With hybrid DFT (HSE06), we obtain for Au4Si in I-42m (ε = -4.5% along [110], all other strain components zero) (remark: without LO-TO splitting) a top zone-centre optical mode of 347 cm⁻¹.
Calculations on Ca2Ni3 in P-3m1 with DFT-PBEsol (remark: without LO-TO splitting) yield a top zone-centre optical mode of 296 cm⁻¹.
Calculations on Mg4BiAsN6 in Cm with DFT (r2SCAN) (remark: without LO-TO splitting) yield a top zone-centre optical mode of 777 cm⁻¹.
With MACE-MPA-0 (machine-learned potential), we obtain for ordered Ba0.5Ca0.5IrGe3 in Amm2 (at a pressure of 3 GPa) (remark: without LO-TO splitting) a top zone-centre optical mode of 247 cm⁻¹.
Calculations on VTe2 in P63mc with r2SCAN+D3(BJ) (remark: without LO-TO splitting) yield a top zone-centre optical mode of 267 cm⁻¹.
Calculations on InAlTe3 in P2_1/m (shear strain of +3.6% between the [010] and [001] directions) with r2SCAN+D3(BJ) (remark: without LO-TO splitting) yield a top zone-centre optical mode of 398 cm⁻¹.
Calculations on NbAg5 in P4/mmm with hybrid DFT (HSE06) (remark: without LO-TO splitting) yield a top zone-centre optical mode of 178 cm⁻¹.
With PET-MAD-S 1.6 (machine-learned potential), we obtain for ordered Hf0.5Ti0.5PdCuAl in P-4m2 (remark: without LO-TO splitting) a top zone-centre optical mode of 307 cm⁻¹.